{"compound": "Pd/Si-terminated Fe2P-type Pd2Si(0001) with one adsorbed Cl atom per cell", "system": "cut with its top layer 1.75 Å above the next (Pd/Si) layer, termination variant 1, 145 Å² surface cell", "method": "LAK + Boltzmann transport", "remark": "the same calculation in r2SCAN missed its lab check on pure metals", "1 − p, with p the Fuchs specularity parameter (0 for specular reflection)": 0.282, "surface-scattering contribution to the resistivity–thickness product per surface, thick-film limit [μΩ cm nm]": 13.57, "diffuse surface scattering cross section per defect [Å²]": 32.5, "added resistivity × thickness versus the clean surface, scaled to one defect per nm² [μΩ cm nm]": 15.62}
{"compound": "Si-terminated C11b WSi2(001) with a flat, clean surface", "system": "cut with its top layer 1.32 Å above the next (Si) layer, primitive surface cell", "method": "PBEsol + SOC + Boltzmann transport", "remark": "the same calculation in r2SCAN missed its lab check on pure metals", "1 − p, with p the Fuchs specularity parameter (0 for specular reflection)": 0.031, "surface-scattering contribution to the resistivity–thickness product per surface, thick-film limit [μΩ cm nm]": 1.73, "pre-relaxation diffuseness 1 - p of electron scattering (0 if perfectly specular)": 0.023, "resistivity size-effect coefficient per surface, Δρ × t, thick-film limit, diffuse limit (p = 0) [μΩ cm nm]": 55.48}
{"compound": "I4/mmm Pt2Si(112) with 14.6 O atoms per nm², deposited at random and annealed", "system": "mean of 2 samples, 137 Å² surface cell", "method": "PBEsol + Boltzmann transport", "remark": "the same calculation in r2SCAN missed its lab check on pure metals", "1 − p, with p the Fuchs specularity parameter (0 for specular reflection)": 0.869, "thickness-normalized surface resistivity contribution, Δρ·t per surface, thick film, current-direction average [μΩ cm nm]": 26.24, "excess resistivity × film thickness per surface, thick-film limit, for current flow along [11-1] [μΩ cm nm]": 24.01, "excess resistivity × film thickness per surface, thick-film limit, for current flow along [1-10] [μΩ cm nm]": 28.39}
{"compound": "fcc copper (111) surface with 7.9 hydrogen atoms per square nanometer, deposited at random sites and annealed", "system": "arithmetic mean, n = 2 samples, simulation cell 89 Å² in area", "method": "LAK + Boltzmann transport", "remark": "the same calculation in r2SCAN missed its lab check", "1 − p, with p the Fuchs specularity parameter (0 for specular reflection)": 0.954, "surface-scattering contribution to the resistivity–thickness product per surface, thick-film limit [μΩ cm nm]": 11.20}